Simulation summary

cyclo[C(CH2)CHCHCHCH] adsorbed on Rh(211) by r2SCAN+rVV10//rev-vdW-DF2 (remark: the same calculation in rev-vdW-DF2 missed its lab check on binding energies; the slab's lower magnetic state isn't used) => Gibbs free energy change on adsorption (harmonic) at 200 °C and 10 Pa -2.81 eV, Gibbs free energy change on adsorption (harmonic) at 300 °C and 10 Pa -2.52 eV, Gibbs free energy change on adsorption (harmonic) at 400 °C and 10 Pa -2.23 eV
AlCl adsorbed on CoAl(110) exposing both Al and Co atoms by r2SCAN+rVV10//rev-vdW-DF2 (remark: the same calculation in rev-vdW-DF2 missed its lab check on binding energies; the slab's lower magnetic state isn't used) => Gibbs free energy change on adsorption (harmonic) at 200 °C and 10 Pa -2.35 eV, Gibbs free energy change on adsorption (harmonic) at 300 °C and 10 Pa -2.12 eV, Gibbs free energy change on adsorption (harmonic) at 400 °C and 10 Pa -1.88 eV
MoF3(ads) on Mo(321) by RPBE//rev-vdW-DF2 (remark: the same calculation in rev-vdW-DF2 missed its lab check on binding energies; some starts fell apart, so it may be short-lived) => Gibbs free energy change on adsorption (harmonic) at 200 °C and 10 Pa -2.34 eV, Gibbs free energy change on adsorption (harmonic) at 300 °C and 10 Pa -2.06 eV, Gibbs free energy change on adsorption (harmonic) at 400 °C and 10 Pa -1.78 eV
SiCl2 adsorbed on Si-terminated MnP-type RhSi(011) (axes b < a < c) by rev-vdW-DF2 (remark: this method missed its lab check on binding energies) => Gibbs free energy change on adsorption (harmonic) at 200 °C and 10 Pa -1.39 eV, Gibbs free energy change on adsorption (harmonic) at 300 °C and 10 Pa -1.14 eV, Gibbs free energy change on adsorption (harmonic) at 400 °C and 10 Pa -0.88 eV
SiI3N(CH3)2 adsorbed on Si-terminated Mo3Si(110) by r2SCAN+rVV10//rev-vdW-DF2 (remark: the same calculation in rev-vdW-DF2 missed its lab check on binding energies; an adsorbate has partly split) => Gibbs free energy change on adsorption (harmonic) at 200 °C and 10 Pa 0.14 eV, Gibbs free energy change on adsorption (harmonic) at 300 °C and 10 Pa 0.45 eV, Gibbs free energy change on adsorption (harmonic) at 400 °C and 10 Pa 0.76 eV
(CH3)2NNH2(ads) on Ni(111) by optB88-vdW//rev-vdW-DF2 (remark: the same calculation in rev-vdW-DF2 missed its lab check on binding energies) => Gibbs free energy change on adsorption (harmonic) at 200 °C and 10 Pa -0.10 eV, Gibbs free energy change on adsorption (harmonic) at 300 °C and 10 Pa 0.18 eV, Gibbs free energy change on adsorption (harmonic) at 400 °C and 10 Pa 0.44 eV
SiCl2I2/TiSi2(021) adsorption system (C49 phase, Si outermost layer, axes ordered a < c < b) by r2SCAN+rVV10//rev-vdW-DF2 (remark: the same calculation in rev-vdW-DF2 missed its lab check on binding energies) => Gibbs free energy change on adsorption (harmonic) at 200 °C and 10 Pa 0.80 eV, Gibbs free energy change on adsorption (harmonic) at 300 °C and 10 Pa 1.05 eV, Gibbs free energy change on adsorption (harmonic) at 400 °C and 10 Pa 1.31 eV
Si-terminated MoSi2(10-11) slab (hexagonal bulk structure) with MoOI4 adsorbed by r2SCAN+rVV10//rev-vdW-DF2 (remark: the same calculation in rev-vdW-DF2 missed its lab check on binding energies) => Gibbs free energy change on adsorption (harmonic) at 200 °C and 10 Pa -2.87 eV, Gibbs free energy change on adsorption (harmonic) at 300 °C and 10 Pa -2.57 eV, Gibbs free energy change on adsorption (harmonic) at 400 °C and 10 Pa -2.27 eV
Cu(P(CH3)3)(acac) adsorbed on Cu(111), acac: acetylacetonate by rev-vdW-DF2 (remark: this method missed its lab check on binding energies) => Gibbs free energy change on adsorption (harmonic) at 200 °C and 10 Pa -0.40 eV, Gibbs free energy change on adsorption (harmonic) at 300 °C and 10 Pa -0.11 eV, Gibbs free energy change on adsorption (harmonic) at 400 °C and 10 Pa 0.17 eV
CH2CNH adsorbed on Si-terminated NiSi2(111) by r2SCAN+rVV10//rev-vdW-DF2 (remark: the same calculation in rev-vdW-DF2 missed its lab check on binding energies) => Gibbs free energy change on adsorption (harmonic) at 200 °C and 10 Pa -0.82 eV, Gibbs free energy change on adsorption (harmonic) at 300 °C and 10 Pa -0.52 eV, Gibbs free energy change on adsorption (harmonic) at 400 °C and 10 Pa -0.24 eV
RuCl2(CO)3 adsorbate on Ru/Si-terminated RuSi(110) in the CsCl structure by rev-vdW-DF2 (remark: this method missed its lab check on binding energies) => Gibbs free energy change on adsorption (harmonic) at 200 °C and 10 Pa -1.72 eV, Gibbs free energy change on adsorption (harmonic) at 300 °C and 10 Pa -1.43 eV, Gibbs free energy change on adsorption (harmonic) at 400 °C and 10 Pa -1.14 eV
AlFI2 adsorbed on IrAl(110) exposing both Al and Ir atoms by optB88-vdW//rev-vdW-DF2 (remark: the same calculation in rev-vdW-DF2 missed its lab check on binding energies; some starts fell apart, so it may be short-lived) => Gibbs free energy change on adsorption (harmonic) at 200 °C and 10 Pa -1.73 eV, Gibbs free energy change on adsorption (harmonic) at 300 °C and 10 Pa -1.46 eV, Gibbs free energy change on adsorption (harmonic) at 400 °C and 10 Pa -1.20 eV